Computed values

| crystal | symmetry | measured | theory | result |
|---|---|---|---|---|
| PbO2 (lead dioxide) | #62 | PbO2 (tetragonal, P42/mnm): formation enthalpy -274.5 kJ/mol (298 K) | HSE06 | formation energy from the elements -0.65 eV/atom |
| H3 Li1 Pd1 | #167 | - | r2SCAN | formation energy from the elements -0.30 eV/atom |
| Cu1 K2 S2 Se2 V1 | #43 | - | r2SCAN | mass per unit volume 3.27 g/cm^3; energy relative to competing phases 2 meV per atom; atomisation energy per atom 3.78 eV/atom |
| Ag4 Al3 As8 In1 K8 | #49 | - | r2SCAN+rVV10 | mass per unit volume 4.23 g/cm^3; energy relative to competing phases 16 meV per atom; atomisation energy per atom 2.98 eV/atom |